First-principles data

Compound	Symmetry	System	Method	Result
ReCsCl4	Ama2	-	r2SCAN+rVV10	Cs 5p electron count per atom (filled states) 6.0; cesium 5p band centre (filled states only, valence band top at zero) -6.99 eV; Re 5d electron count per atom (filled states) 5.2; rhenium 5d band centre (filled states only, valence band top at zero) -3.14 eV; Cl 3p electron count per atom (filled states) 5.4; chlorine 3p band centre (filled states only, valence band top at zero) -2.74 eV
Ce2Sb	I4/mmm	121Sb Mössbauer parameters	r2SCAN+rVV10	Sb isomer shift relative to InSb 1.50 mm/s; antimony nuclear quadrupole coupling e²Qq -0.88 mm/s; Sb-site Vzz 2.00 ×10²¹ V/m²; EFG asymmetry parameter η at the Sb site 0.00